First-principles data

h-BN (space group P63/mmc), C on B's site next to C on N's site, at the measured lattice, charge -1, spin 1/2, about C2v symmetry, nucleus: B with 3 N at 1.42 to 1.45 Å, 4.35 Å from the atom with the most spin, mean of 2 alike | DFT-HSE06 (remark: in a test radical the isotropic part was over 25% off the all-electron value) | isotropic hyperfine parameter a for ¹¹B 1.17 MHz | dipolar hyperfine coupling T of ¹¹B (A∥ = a_iso + 2T) 1.17 MHz